Computed values

## Ga3Al2As2Sb3 (space group R3m, rhombohedral)
r2SCAN results
remark: without LO-TO splitting
top zone-centre optical mode: 356 cm⁻¹

## IrB2 (space group Pmmn, orthorhombic)
PBEsol results
ΘD (elastic): 458.7 K

## LaIrGe (space group P4/nmm, tetragonal)
PBEsol results
lowest q = 0 optical phonon frequency ν_opt (minus sign if imaginary): 97.19 cm⁻¹

## ScIn3BN5 (space group R3m, rhombohedral)
PBEsol results
formation energy per atom: -0.19 eV per atom